[DFT-r2SCAN] tetragonal Fe-Rh compound Fe2Rh(211) surface (I4/mmm): surface energy γ = 2.59 J/m^2
[DFT-r2SCAN] rhombohedral Ac-Pd compound Ac3Pd4 (R-3): incompressibility = 69 GPa
[r2SCAN+U] tetragonal Mn2GeO6 (P42/mnm): incompressibility = 249 GPa
[a learned potential, on a structure that the potential relaxed and DFT didn't] monoclinic rubidium lithium aluminum fluoride (RbLiAlF5) (C2/c): mean atomic volume of the structure optimised with a machine-learned potential and not with DFT = 12.92 Å^3/atom, energy of formation ΔE_f from a machine-learned interatomic potential at the geometry optimized with that potential rather than DFT = -3.564 eV atom⁻¹, machine-learned force field energy above the hull of competing phases (MLFF-optimised geometry, not optimised by DFT) = 21 meV atom⁻¹
[DFT-r2SCAN] hexagonal holmium iridium boride (HoIr3B2) (P6/mmm): volume = 13.3 Å^3/atom
[r2SCAN+D4] rhombohedral MoS2: magnetic moment = 0.00 Bohr magnetons per atom
[r2SCAN+rVV10] BaHfSe3 (P63/mmc), (21-30) surface (remark: perhaps lowered by a distortion): surface energy γ = 0.42 J/m^2
[r2SCAN+rVV10] double perovskite InCs2SbCl6(210) surface (remark: perhaps lowered by a distortion): surface energy γ = 0.18 J/m^2
[phonons alone in PBEsol, at 300 K] K8LiTe (P3m1): electron mean free path at 300 K = 24.9 nm
[DFT-r2SCAN] rhombohedral Zr-Mn-Co-Ga compound ZrMnCo4Ga2 (R-3m): site magnetic moment (max.) = 3.15 μ_B, μ_0M_s = 0.61 T, magnitude of the spin polarization at the Fermi level = 60 %, magnetic energy difference ΔE = E_other − E_FM (lowest-energy other order) = 7 meV per magnetic atom
[DFT-r2SCAN] monoclinic magnesium vanadium fluoride (MgV2F6) (C2/m): ρ = 3.64 g/cm^3, formation energy with respect to competing phases = 42 meV atom⁻¹, cohesive energy per atom = 5.08 eV atom⁻¹
[DFT-r2SCAN] AgBSe2 (Pna21): ρ = 5.93 g/cm^3, formation energy with respect to competing phases = 71 meV atom⁻¹, cohesive energy per atom = 3.64 eV atom⁻¹
[derived from AMSET without the carriers' screening of phonons (r2SCAN's bands fitted to HSE06's, with spin-orbit coupling), and from the phonons' Boltzmann equation (r2SCAN+rVV10)] monoclinic Te7S2 (C2), temperature: 300: peak n-type ZT at 300 K with the calculated lattice thermal conductivity = 0.32
[r2SCAN+rVV10] fcc Ga: magnetic moment = 0.00 Bohr magnetons per atom
[optB88-vdW] rhombohedral Mo4P3Te2 (R3m): magnetic moment = 0.00 Bohr magnetons per atom
[DFT-r2SCAN] MnCoGe (Pnma), (112) surface: surface energy γ = 1.62 J/m^2